First-principles data

| Crystal | Symmetry | Theory | Result |
|---|---|---|---|
| Au2S4Si | I222 | DFT-HSE06 | theoretical least direct gap 1.46 eV |
| Br2STl4 | P4mm | DFT-HSE06 | theoretical least direct gap 1.93 eV |
| InSeI | P63mc | r²SCAN+rVV10 | theoretical least direct gap 0.57 eV |
| CaBeF4 | I41/amd | r²SCAN+rVV10 | theoretical least direct gap 8.91 eV |
| RbOH·H2O | Cmc21 | DFT-HSE06 | theoretical least direct gap 6.13 eV |
| cubic perovskite F3HgRb | - | DFT-r2SCAN | theoretical least direct gap 3.74 eV |
| AgB4GaS8 | P-4 | DFT-HSE06 | theoretical least direct gap 1.99 eV |
| F6MgZr | P-31c | r²SCAN0 | theoretical least direct gap 10.64 eV; density 3.57 g/cm³; energy above competing phases 19 meV/atom |